Calculated properties

crystal; symmetry; system; functional; remark; calculated band gap [eV]
ZnTlAlS3Te; P1, no. 1; -; r2SCAN meta-GGA; -; 1.16
Pb3SnSe3Te; R3m; -3% biaxial strain in the (0001) plane; DFT-LDA; doubtful: the result may owe much to the strain of another method's geometry; 0.00
CsYS2 (cesium yttrium sulfide); R-3m, no. 166; -; DD-RSH-CAM; -; 3.70
Y2H2Se3S; Pm, no. 6; -; DD-r²SCANH; -; 3.41